Computed values

| Formula | Symmetry | System | Functional | Remark | Interatomic distance of the most elongated Ti-Si neighbor pair at 12.5% strain in tension [angstrom] | Interatomic distance of the most elongated Ti-Si neighbor pair at 15% strain in tension [angstrom] | Interatomic distance of the most elongated Ti-Si neighbor pair at 17.5% strain in tension [angstrom] | Interatomic distance of the most elongated Ti-Si neighbor pair at 20% strain in tension [angstrom] | Interatomic distance of the most elongated Ti-Si neighbor pair at 22.5% strain in tension [angstrom] |
|---|---|---|---|---|---|---|---|---|---|
| Ti5Si3 | P63/mcm | Mn5Si3-type structure, in tension along [2-1-10], other stresses relaxed | DFT (r2SCAN) | run without spin, though a magnetic state lies lower at the highest stress | 2.813 | 2.872 | 2.935 | 3.036 | 3.158 |